- film of α-FeSi₂ on GaP(100): r²SCAN with HSE06 band edges (remark: this method failed a lab check: a barrier's change between two contacts on one III–V crystal; this method failed a lab check: a barrier's change between two nitrides or other such compounds on Si or Ge) φBn 1.01 eV, φBp 1.23 eV
- Ni(001)/TaN-terminated TaN(0001) (ε-TaN type) interface: r²SCAN+rVV10 interfacial cleavage energy 3.11 J/m², work of adhesion (capped at twice the metal surface energy) 3.11 J/m², equilibrium contact angle 86.1 degrees, interlayer distance at the interface 1.87 Å
- 1L-MoTe₂ on a RuO₂(110) electrode: r²SCAN+rVV10 ideal work of separation (unrelaxed) 0.523 J/m², equilibrium interlayer distance deq 2.33 Å, work function Φ of the contact 5.47 eV, vacuum-level shift ΔE_vac upon sheet adsorption -0.729 eV
- Tc₂ScSiC (Cmcm): r²SCAN average volume per atom 14.0 Å^3/atom